Computed values

TASK predicts that interstitial H near the interface of amorphous SiO2 on amorphous InGaZnO4 (model 2) (0.8 Å into the amorphous InGaZnO4 from interface 2, bonded to 1 O at charge +1, bonded to 1 Ga + 1 In at charge -1) (remark: one site in one model; one charge is only metastable; the glass itself may hold the carrier; its depth differs with its charge; the same calculation in HSE06 missed its lab check) has a transition level above valence band of amorphous InGaZnO4 (+1/-1) of 2.62 eV.